Computed values

BiHBrI (space group P3m1)
functional: LDA
computed minimum direct band gap: 0.643 eV

TiCo4Pt (space group F-43m, No. 216)
functional: PBEsol+SOC
D(E) averaged from about 0.2 eV below to about 0.2 eV above EF: 1.532 states/eV per atom
maximum atom-resolved spin moment: 1.464 μB
maximum absolute m_orb over all atomic sites: 0.113 μB

tetragonal HgO
functional: PBEsol
D(E) averaged from about 0.2 eV below to about 0.2 eV above EF: 0.376 states/eV per atom
Fermi-surface average of vF: 3.224 10⁵ m/s

WCo7 (space group I4/mmm, No. 139)
functional: LDA+SOC
D(E) averaged from about 0.2 eV below to about 0.2 eV above EF: 1.333 states/eV per atom
maximum atom-resolved spin moment: 1.422 μB
maximum absolute m_orb over all atomic sites: 0.066 μB

Sc6In2ON (space group P4/mmm, No. 123)
functional: r2SCAN+rVV10
computed bandgap energy: 0.00 eV

ordered Mg0.5Cd0.5Te (space group Amm2, No. 38)
functional: PBEsol
average electron effective mass: 0.15 mₑ

Rh4CuAl3 (space group Pmmm, No. 47), P = 1.5 GPa
functional: SG4
cell volume per atom: 12.9 Å³ per atom

YbBiO2 (space group R-3m, No. 166)
functional: MACE-MPA-0 (machine-learned potential)
cell volume per atom: 18.2 Å³ per atom

Ta2RhAuCo2Cd2 (space group P-4m2, No. 115), +3% biaxial strain parallel to (110), zero out-of-plane strain
functional: PET-OMat-S (machine-learned potential)
strain energy per atom: 30.36 meV per atom
⟨σ∥⟩ (tension positive): 9.412 GPa

LiHg2InSe2S2 (space group P-4), -1% biaxial strain in the (001) plane
functional: rSCAN
average electron effective mass: 0.14 mₑ

SrGeZnSb2 (space group Cmc21)
functional: PET-MAD-S 1.6 (machine-learned potential)
cell volume per atom: 27.4 Å³ per atom

Ag3NbSe3Te (space group R3m, No. 160)
functional: r2SCAN
average electron effective mass: 1.18 mₑ

Mo2SnSe6 (space group Cm, No. 8)
functional: rev-vdW-DF2
formation energy per atom: -0.40 eV per atom

Ta2Ti3 (space group C2/m, No. 12)
functional: MACE-MPA-0 (machine-learned potential)
remark: doubtful: it relaxed to a cell whose proportions differ from the given one's by over 8%
formation energy per atom: 0.07 eV per atom

Pt10InPb (space group Pmmm, No. 47)
functional: HSE06
computed bandgap energy: 0.00 eV

Sn3Te4 (space group R-3m, No. 166), +1.5% biaxial strain parallel to (0001), zero out-of-plane strain
functional: LAK
D(E) averaged from about 0.2 eV below to about 0.2 eV above EF: 0.197 states/eV per atom

Ga4NP2As (space group P3m1, No. 156), P3m1 configuration, 10% heteroatomic pairs
functional: rMS-RPBEl
remark: doubtful: it includes the strain energy of another functional's geometry
configurational energy relative to the ordered P3m1 structure containing 20% unlike pairs: -0.687 meV per atom

Fe5CoNi6 (space group Cmmm, No. 65)
functional: PBEsol
D(E) averaged from about 0.4 eV below to about 0.4 eV above EF: 0.816 states/eV per atom
spin polarization near EF: -40.34 %
maximum atom-resolved spin moment: 2.650 μB

MgPtPd2 (space group P4/mmm, No. 123)
functional: PET-OMat-S (machine-learned potential)
remark: without LO-TO splitting
ω_max(Γ): 256 cm^-1

BaCdSeTe (space group R3m, No. 160)
functional: TASK
average electron effective mass: 0.22 mₑ

HgAsSb (space group P3m1, No. 156), biaxially strained by -1% in the (0001) plane
functional: r2SCAN
strain energy per atom: 0.319 meV per atom
⟨σ∥⟩ (tension positive): -0.291 GPa

Ca2Ir2Al (space group Immm)
functional: r2SCAN
longest Ir bond length in the first coordination shell: 2.605 Å

In4AsSb3 (space group Pmm2)
functional: HSE12
computed bandgap energy: 0.35 eV

Y2MnZrS6 (space group R3, No. 146), +1.6% biaxial strain parallel to (10-10), zero out-of-plane strain
functional: r2SCAN
maximum atom-resolved spin moment: 4.443 μB
strain energy per atom: 5.439 meV per atom
⟨σ∥⟩ (tension positive): 2.364 GPa

PbCdSnTe3 (space group P3m1)
functional: r2SCAN
computed bandgap energy: 0.00 eV

Nb2NiSb (space group P2_1/m, No. 11)
functional: PET-OMat-S (machine-learned potential)
cell volume per atom: 17.5 Å³ per atom

rock-salt ZnO (space group Fm-3m), -1% uniaxial strain along [111]
functional: HSEsol
remark: doubtful
direction-averaged hole mass mh (harmonic mean): 0.730 mₑ
expt.: unstrained ZnO (wurtzite, P63mc): hole mass 0.59 m_e

V3Ga (space group P6_3/mmc, No. 194)
functional: r2SCAN+rVV10
formation energy per atom: -0.14 eV per atom

C2H6Se6 (space group P2_1/c, No. 14)
functional: HSE06+D3(BJ)
average electron effective mass: 1.46 mₑ

LaLi5 (space group F-43m, No. 216)
functional: HSE06
ν (Hill average): 0.290
polycrystalline longitudinal sound velocity: 3.764 km s⁻¹
aggregate shear-wave velocity VS: 2.047 km s⁻¹
θD^el: 238.0 K

ZnSnSeTe (space group Amm2, No. 38)
functional: r2SCAN+rVV10
D(E) averaged from about 0.2 eV below to about 0.2 eV above EF: 0.375 states/eV per atom
Fermi-surface average of vF: 6.797 10⁵ m/s

Li3PTe2S2 (space group Pc)
functional: PBEsol
density: 3.258 g/cm3
average nearest-neighbor distance: 2.284 Å
unit-cell parameter a: 6.478 Å
unit cell dimension b: 7.109 Å
unit-cell parameter c: 10.20 Å
lattice parameter β (conventional cell): 126.4 degrees